First-principles data

* LaZn<sub>2</sub>In, (001)-oriented film, film thickness ~8 Å, plane indexed on the ordered lattice, Cd replacing the outermost In atoms: BEEF-vdW theoretical band gap 0.00 eV
* Sr3Ni4Ge4 (I-43m), neutral Sr vacancy, 33-atom cell: optB86b-vdW density of states within about 0.4 eV of the Fermi level 0.616 states/eV per atom
* Sc2As (P4/nmm): PET-OMAD-S (machine-learned potential) formation energy -1.05 eV per atom
* K<sub>2</sub>TlInO<sub>4</sub> (P2/m, No. 10), Cd at the Tl position (Cd<sub>Tl</sub>), substituted fraction x = 1/6: r²SCAN net spin moment of the cell 1 μB, largest spin moment on one atom 0.186 μB
* rock salt gallium nitride (Fm-3m, No. 225), Nb at the Ga position (Nb<sub>Ga</sub>), substituted fraction x = 1/27: TASK (remark: doubtful: the moment doesn't fit the electron count, so bands are partly filled on this k-mesh) theoretical widest gap near the Fermi level 1.952 eV, theoretical gap between filled and empty levels 0.000 eV [lab value: undoped GaN (hexagonal, P63mc): band gap = 3.44 eV (298 K)]
* In4Ga3Te6Se (P-1): r²SCAN lattice constant a 4.292 Å, lattice constant b 9.472 Å, lattice constant c 10.45 Å, density 6.545 g/cm³, mean distance to the nearest neighbour 2.961 Å, shortest distance between two atoms 2.924 Å
* MnWN<sub>2</sub> (P6<sub>3</sub>/mmc, No. 194), neutral Mn vacancy defect (Vac<sub>Mn</sub>), 32-atom host supercell, chemical potentials taken from the elemental phases: GGA-PBEsol formation energy -0.19 eV
* ScNi<sub>2</sub>Al<sub>2</sub> (P4/nmm, No. 129), (100) surface, slab thickness = 7.6 Å: HSE12s work function 4.11 eV